With r²SCAN+rVV10, we obtain for LiMgN (P42/mmc) a volume of 10.2 Å³ per atom.